At the r2SCAN meta-GGA level, a regular Hf-O bond near the interface of orthorhombic HfO2(100) on amorphous SiO2 (0.6 Å into the orthorhombic HfO2 from interface 1, total charge 0, reaction: Hf-O + H2O → Hf-OH + H-O) (remark: one path at one site in one model; a route with other bond changes is lower; only H's modes are counted, with one too many at the saddle; not checked against measurements) shows a ΔZPE of the forward barrier for H of -0.017 eV, a ΔE_ZPE‡ (forward, D) of -0.012 eV, a ZPE correction to the reverse activation energy (H) of -0.001 eV, a ΔZPE‡_rev (D) of -0.001 eV, a zero-point energy contribution to ΔE of reaction, with hydrogen of -0.017 eV and a zero-point energy correction to the reaction energy, with deuterium of -0.012 eV.